{"formula": "InGaZnO4 (amorphous, low density, 5.53 g/cm³)", "case": "O atom (bonded to 2 Ga and 1 Zn; 2.88 Å from the defect) at interstitial H (charge -1; as H on metal; nearest metals Zn at 1.7 Å, In at 1.9 Å, Ga at 3.1 Å, Ga at 3.4 Å and Zn at 3.4 Å)", "xc": "HSE06 on r²SCAN geometries", "remark": "such values missed their lab check; a learned potential made the glass; usually not the lowest form at this charge", "¹⁷O QCC (C_Q) [MHz]": 5.73}